{"formula": "rhombohedral As1 Cd1 Hg1 I1", "sg": "#160", "case": "(11-20) face, 4.4 Å film", "xc": "DFT-LDA", "VBM depth below vacuum [eV]": 5.77}